Calculations on an O atom (bonded to 2 In and 1 Zn at 1.96 to 2.12 Å) in amorphous ternary oxide containing indium and zinc in a mole ratio of 5 to 1 (defect-free quenched configuration #7) with r²SCAN (remark: such values missed their lab check; a learned potential made the glass) yield a ¹⁷O C_Q of 2.76 MHz and an asymmetry parameter η of the electric field gradient tensor of 0.73.